Q: What does PBE give for the (100) face of zirconium titanate (ZrTiO₄) (space group No. 51) (7.8 Å film)?
A: The E_vac − E_CBM is 4.22 eV.

Task: estimate the PBEsol result for the (010) surface of Ge2STe (space group Cm) (6.0 Å film).
Answer: E_vac − E_CBM 4.23 eV

Q: What does rVV10 give for a 2D sheet of SnPbO₂ (space group No. 119) (2 layers)?
A: The E_vac − E_CBM is 3.12 eV.

Q: What does HSE06@PBE give for a 2D sheet of Sn₃PbO₄ (space group No. 25) (1 layer) (remark: doubtful)?
A: The E_vac − E_CBM is 2.54 eV.

Task: estimate the RPBE result for a sheet of BN.
Answer: E_vac − E_CBM 0.95 eV

Q: What does LDA give for a 2D sheet of MgCdCl₄ (space group No. 12) (5 layers)?
A: The E_vac − E_CBM is 4.32 eV.

Q: What does r²SCAN give for a sheet of Sc4Sb4SeS5Te6 (remark: doubtful)?
A: The E_vac − E_CBM is 4.69 eV.

Task: estimate the PBEsol result for the (100) Pb₂SSe surface (space group No. 129) (6.4 Å film).
Answer: E_vac − E_CBM 3.99 eV

Task: estimate the RPBE result for the (010) face of ditantalum pentoxide (Ta₂O₅) (space group No. 65) (19.7 Å film).
Answer: E_vac − E_CBM 4.39 eV
Experimentally, Ta2O5 (phase not stated) has an electron affinity of 3.3 eV.

Task: estimate the PBE result for the (010) face of sodium bismuth disulfide (NaBiS₂) (space group No. 43) (11.6 Å film).
Answer: E_vac − E_CBM 3.95 eV

Q: What does PBE give for the (001) face of calcium dicarbide (CaC₂) (space group No. 63) (9.5 Å film)?
A: The E_vac − E_CBM is 2.00 eV.

Task: estimate the PBE result for the (110) beta-YPS surface (16.3 Å film).
Answer: E_vac − E_CBM 2.05 eV

Task: estimate the r2SCAN+rVV10 result for a 2D sheet of Sn₂S₃Se (space group No. 8) (1 layer) (remark: doubtful).
Answer: E_vac − E_CBM 5.31 eV

Task: estimate the PBEsol result for the (110) antifluorite dimagnesium stannide surface (4.8 Å film).
Answer: E_vac − E_CBM 3.30 eV

Q: What does PBEsol give for the (11-20) face of barium zirconium trisulfide (BaZrS₃) (space group No. 156) (4.5 Å film)?
A: The E_vac − E_CBM is 2.82 eV.

Task: estimate the PBE result for the (001) Ge₂Si₃ surface (space group No. 12) (16.0 Å film, hydrogen-capped).
Answer: E_vac − E_CBM 3.78 eV